First-principles data

formula; symmetry; system; theory; vibrational energy ħω of I in the fixed host (lowest of three modes) [meV]; vibrational energy ħω of I in the fixed host (middle of three modes) [meV]; vibrational energy ħω of I in the fixed host (highest of three modes) [meV]
Ni; Fm-3m; I interstitial, ferromagnetic, most stable site, I takes a site of Ni and pushes that atom out, I next to 12 Ni, host Ni displaced off the lattice sites; RPBE; 15; 15; 16